When F diffusing interstitially in hexagonal Ti₅Si₃ (P6₃/mcm) (along [001], where transport is fastest, 1 bar F₂ atmosphere, treated as an ideal dilute solution without compound formation) is calculated with r2SCAN + harmonic transition-state theory (remark: not checked against measurements; beyond the dilute limit, so only a formal value), the common logarithm of the permeability coefficient in atoms per metre per second at 100 °C is 49.2, the common logarithm of the permeability coefficient in atoms per metre per second at 400 °C is 35.0 and the common logarithm of the permeability coefficient in atoms per metre per second at 800 °C is 28.5.

When O diffusing interstitially in hexagonal TaN (P-62m) (mechanism: O kicks out N en route, direction: fastest within (001), gas: 1 bar O₂, dilute limit, no compound formed) is calculated with RPBE + harmonic transition-state theory on rescaled r2SCAN geometries and vibrations (remark: not checked against measurements; a lower path may have been missed; beyond the dilute limit, so only a formal value), the common logarithm of the permeability coefficient in atoms per metre per second at 100 °C is -19.6, the common logarithm of the permeability coefficient in atoms per metre per second at 400 °C is -2.6 and the common logarithm of the permeability coefficient in atoms per metre per second at 800 °C is 5.3.